Calculated properties

At the hybrid DFT (HSE06) level, a Ti–Be defect pair (Ti_Al–Be_Al) in w-AlN (charge +1, spin 1/2, about Cs symmetry, nucleus: N with 4 Al at 1.89 Å, 2.89 Å from the atom with the most spin) shows a principal component of A(¹⁴N) with the smallest absolute value of 1.00 MHz, a principal component of A(¹⁴N) with the second-largest magnitude of 1.04 MHz, a ¹⁴N hyperfine A-tensor eigenvalue with the largest absolute value of 8.62 MHz and a core-polarization correction to the ¹⁴N Fermi-contact hyperfine coupling of -2.37 MHz.